Crystal, Case, Functional, Remark, Result
α-quartz SiO2(0001) with 9.7 geminal silanols per nm², "etch step (*O)2Si(OH)2 + HBr(g) → (*O)2SiBr(OH) + H2O(g) (HBr replacing OH), 1.44 nm² cell", r2SCAN+rVV10, -, zero-point correction to the activation barrier (from the adsorbed state) 0.12 eV; zero-point correction to the transition-state energy (relative to the separated reactants) 0.16 eV; zero-point correction to the adsorption energy before reaction 0.04 eV; zero-point correction to the reaction energy (from the separated reactants to the separated products) 0.04 eV
Si(100)-(2×1):Cl with one Cl on each dimer atom, "etch step (*Ge)SiCl3 + HCl(g) → *GeH + SiCl4(g) (HCl breaking the last Si-Ge back bond; once the site has reacted with 2 Cl2; Ge in place of two of the site's Si neighbours), periodic surface cell, 1.18 nm² in area", r2SCAN+rVV10, includes the strain of a crowded layer; other bonds change too, zero-point correction to the activation barrier (from an intermediate) -0.02 eV; zero-point correction to the transition-state energy (relative to the separated reactants) 0.00 eV; zero-point correction to the reaction energy (from the separated reactants to the separated products) 0.05 eV